DFT results

Calculations on Bi₂O₂Se (I4/mmm, tetragonal) with DD-r2SCANH with spin-orbit coupling yield a DD-r²SCANH E_g(min. direct) − E_g(fundamental) of 0.85 eV.
Calculations on mu-phase Ta₇Fe₆ with r2SCAN yield an average volume per atom of 15 Å3/atom.